First-principles data

MgZn3O4 (space group #156), under biaxial strain of -1.6% in the (0001) plane / PBEsol+D3 / directional harmonic mean hole mass ⟨1/m_h*⟩⁻¹ 0.685 m_0 / ΔE vs. the undeformed cell 4.155 meV atom⁻¹ / average of the two in-plane principal stresses (tension taken as positive) -3.219 GPa